{"formula": "SiO₂ over Si₃N₄", "case": "Si atom (bonded to 3 N at 1.69 to 1.79 Å and 1 Si at 2.53 Å; 1.8 Å from the defect's centre; 6.7 Å into the amorphous Si3N4 from the interface) at an N vacancy (charge -1; 5.8 Å into the amorphous Si3N4 from the interface) in a stack", "xc": "r2SCAN ΔSCF on HSE06 geometries", "remark": "atoms' shifts narrowly missed their lab check; one small model of the interface; the frozen core made Si's shifts 12% too large in test molecules", "core-level shift (CLS) of Si 2p from its mean binding energy inside the pristine (defect-free) amorphous Si₃N₄ [eV]": -0.93}
{"formula": "SiO2 on Si(001)", "case": "Si atom (bonded to 3 O at 1.60 to 1.62 Å and 1 Cl at 2.03 Å; bonded to the added Cl; 3.2 Å into the amorphous SiO2 from the interface) at a Si dangling bond (backed by three O) with added Cl (charge 0; 2.9 Å into the amorphous SiO2 from the interface) in a stack", "xc": "PBEsol ΔSCF on HSE06 geometries", "remark": "atoms' shifts narrowly missed their lab check; one small model of the interface; the frozen core made Si's shifts 12% too large in test molecules; includes this model's interface dipole", "silicon 2p core-electron binding energy relative to its average inside the Si with the defect absent [eV]": 3.87, "initial-state term of the Si 2p XPS chemical shift, measured from the mean peak position within the Si layer of the defect-free model [eV]": 1.86, "Si 2p XPS shift, screening part (ref. average peak position inside defect-free silicon) [eV]": 2.01}
{"formula": "zinc-blende Si₀.₅Ge₀.₅", "sg": "F-43m", "case": "Y_Si defect, an ordered alloy, charge -1, atom: Si with 4 Ge at 2.41 to 2.43 Å and 1 Y at 3.26 Å, 2.4 Å from the defect", "xc": "r2SCAN ΔSCF", "remark": "such values missed their lab check; one k-point can split like atoms by about 0.3 eV; the frozen core may make Si's shifts 10 to 20% too large", "Si 2p core-level shift relative to the perfect crystal [eV]": -0.28, "Si 2p BE shift due to initial-state effects, relative to the perfect lattice [eV]": -0.20, "final-state term of the Si 2p CLS (referenced to the defect-free bulk) [eV]": -0.08}
{"formula": "Si", "case": "B_Si-Cᵢ associate, charge -1, atom: Si with 1 B at 2.03 Å and 3 Si at 2.34 to 2.39 Å, 2.0 Å from the defect", "xc": "HSE06 ΔSCF on r2SCAN geometries", "remark": "such values missed their lab check; one k-point can split like atoms by about 0.3 eV; the frozen core may make Si's shifts 10 to 20% too large", "Si 2p core-level shift relative to the perfect crystal [eV]": -0.59}